orthorhombic WYN₂ [Pnma] by HSE06 → calculated bandgap 0.00 eV
LiNdTi2O6 [Pmc21] by HSE06 (remark: 4f levels left out) → calculated bandgap 4.78 eV
tetragonal Bi₂Ba₄O [I4mm] by DD-RSH-CAM → calculated DD-RSH-CAM band gap 1.16 eV
hexagonal AgScGe (112̄1) [P6̄2m] by r2SCAN → E_surf 1.25 J/m²
cubic TaTi₃C₄ [Pm3̄m] by r2SCAN → shear modulus G 217 GPa, Young's modulus 520 GPa
Mn2Co3Al [Cmmm] by r²SCAN, from the Fermi surface → mean intraband plasma frequency 3.33 eV
cubic SrTiO3 [Pm-3m], neutral O vacancy, O-rich by r2SCAN → energy of formation 5.01 eV
NaBaNdWO6 [F-43m], (210) surface by r2SCAN → E_surf 0.95 J/m²
C54 TiSi₂ [Fddd] by linear response in r²SCAN → electron-phonon mass enhancement parameter λ at the r2SCAN level 0.30
tetragonal SnHgCuAgS₄ [I4̄], neutral sulfur monovacancy (VS), S-rich growth conditions by r2SCAN → energy of formation 1.54 eV
tetragonal Cd₁₄MgSc [P4/mmm] by r2SCAN → V/N 21.4 A^3/atom
cubic CO₂ [Pa3̄], non-spin-polarized by r²SCAN+rVV10 → calculated bandgap 7.51 eV